{"compound": "OH⁻-induced splitting of the Sn–O bond in a water-solvated tin silicate cluster (Sn(OH)₃-OSi(OH)₃)", "system": "3 extra explicit H2O, [etchant] = 1 M, hydrolysis pathway", "method": "B3LYP-D4/C-PCM", "remark": "this method missed its lab check; rough, as its top isn't a saddle; the metal has fewer neighbors than in many solids, so may react far more easily than its film; the metal may hold too few waters; ωB97M-V's barriers on metals are below measured ones; forms with a further bridge, which can be much lower, were left out", "Gibbs free energy rise ΔG (25 °C, between the two barrier-defining points of ωB97M-V) [kJ mol⁻¹]": 33.2}
{"compound": "rutile TiO₂ with 1 Ti replaced by Al and 1 by Ta in a supercell of 8 formula units", "system": "most stable candidate in the search, -2% biaxially strained (110) layer with Cm symmetry, rutile prototype axes with b ≥ a, monodomain at 0 K with no strain relaxation", "method": "DFT (LDA)", "remark": "the same calculation in r2SCAN+rVV10 missed its lab check; for one orientation of the dopants; the cell is polar, so this may be a frozen ferroelectric's response; r2SCAN+rVV10 missed a lab check of how strain shifts anatase's soft mode; undoped rutile TiO2 comes out much too soft", "P_ind normal to the film (E = 1 MV/cm, softer sense) [μC/cm²]": 9.78, "dielectric energy storage density under 1 MV/cm perpendicular to the film for the softer field sign [J/cm³]": 5.21}
{"compound": "gaseous Li(allyl)", "system": "name: (allyl)lithium", "method": "ωB97X-D3(BJ)", "charge on the Li atom from Hirshfeld population analysis (HPA) [e]": 0.49, "net charge on the allyl group from Hirshfeld population analysis [e]": -0.49}
{"compound": "single gas-phase pair of neutral Na and Hg atoms", "system": "in the lowest electronic state located", "method": "scalar-relativistic r²SCAN", "energy gap between the two lowest electronic configurations found at 2.6 Å [eV]": 0.97}
{"compound": "the gas-phase dissociative electron attachment e⁻ + SiMe3(NCO) → SiMe2(NCO)⁻ + CH3", "method": "B2GP-PLYP-D3(BJ)//ωB97X-D3(BJ)", "remark": "not checked against measurements", "0 K thermochemical threshold energy [eV]": 2.44}
{"compound": "amorphous phase of In-Ga-Zn-O with 2:1:1 cation stoichiometry", "system": "Zn atom (bonded to 3 O at 1.84 to 1.96 Å), non-defective cell, melt-quench realization 6", "method": "HSE06 on r²SCAN geometries", "remark": "such values missed their lab check; a learned potential made the glass", "C_Q(⁶⁷Zn) [MHz]": 53.8}
{"compound": "the gas-phase dissociative electron attachment e⁻ + MoCl5(SH) → MoCl4(SH) + Cl⁻", "method": "B2GP-PLYP-D3(BJ)//ωB97X-D3(BJ)", "remark": "not checked against measurements", "0 K thermochemical threshold energy [eV]": -2.09}
{"compound": "the gas-phase dissociative electron attachment e⁻ + MoCl4(NEt2) → MoCl4⁻ + NEt2", "method": "B2GP-PLYP-D3(BJ)//ωB97X-D3(BJ)", "remark": "not checked against measurements", "0 K thermochemical threshold energy [eV]": -0.48}
{"compound": "the gas-phase dissociative electron attachment e⁻ + SbHF2 → SbHF⁻ + F", "method": "PBE0-D3(BJ)//ωB97X-D3(BJ)", "remark": "not checked against measurements", "0 K thermochemical threshold energy [eV]": 3.16}
{"compound": "aqueous-phase reaction between HF and SnH₃(SiH₃) forming SiH₃F and SnH₄", "system": "un-ionized molecules at 1 M in pure water, without explicit solvation", "method": "DLPNO-CCSD(T)/CBS//B3LYP-D4 plus ωB97M-V/SMD solvation", "remark": "checked against only a few measurements; the continuum hydrates HF too weakly", "Δ_rG(25 °C) [kJ mol⁻¹]": -86.5}
{"compound": "Ru(CH₃)Cl₃(a) + H(a) → RuCl₃(a) + CH₄(a) on RuAl(100) (Al-terminated)", "method": "RPBE//rev-vdW-DF2", "transition-state energy relative to the separately adsorbed reactants [eV]": 0.69}
{"compound": "interstitial O at the Σ3 (111)[11̄0] symmetric tilt grain boundary in CsCl-type NiAl", "system": "GB solute coverage = 7.04 atoms nm⁻²", "method": "PBEsol + Landauer transport", "remark": "the same calculation in r2SCAN missed its lab check on pure metals' clean boundaries; may not be converged", "ΔRA relative to the clean boundary [fΩ m²]": 0.215, "Sharvin-corrected specific resistance [fΩ m²]": 0.894, "electron reflection coefficient R (mean) [%]": 49.2, "Landauer conductance divided by cross-sectional area [×10¹⁵ S/m²]": 0.5501}